Calculated properties

At the DFT (LDA) level, Cr3Zn3O8 [R-3m] (spins parallel) shows a largest spin moment on one atom of 2.139 μB.

At the SevenNet-0 (machine-learned potential) level, hexagonal SrAu3Ni2 [P6/mmm] shows a formation energy of -0.27 eV per atom.